{"compound": "ordered GeS0.25Se0.5Te0.25", "space_group": "Cm", "method": "PBE", "remark": "doubtful: it includes the strain energy of another functional's geometry", "ΔE_f [eV/atom]": -0.19}